Calculated properties

ZrRuAl [P-62m, no. 189] by HSE12s -> D(E) averaged from about 0.2 eV below to about 0.2 eV above E_F 0.613 states/eV per atom
TaRu3Al2 [P4/mmm], (110) surface, 4.3 Å film by r²SCAN+SOC -> D(E) averaged from about 0.2 eV below to about 0.2 eV above E_F 1.134 states/eV per atom
Ag2SnSe3 (010) surface [Imm2, no. 44], 18.9 Å film by r2SCAN -> D(E) averaged from about 0.2 eV below to about 0.2 eV above E_F 0.047 states/eV per atom
In2Te, (100) slab, about 9 Å thick, with Tl for the outermost In by LDA -> D(E) averaged from about 0.2 eV below to about 0.2 eV above E_F 0.429 states/eV per atom